| Crystal | Symmetry | System | Method | Remark | k at 589 nm |
|---|---|---|---|---|---|
| tetragonal Tl4CdHgSi2Se8 | No. 111 | fixed Tl4CdHgSi2Te8 cell | r2SCAN | doubtful | 0.658 |
| tetragonal W3MoO12 | No. 107 | - | GW (G₀W₀@r2SCAN) | doubtful | 0.088 |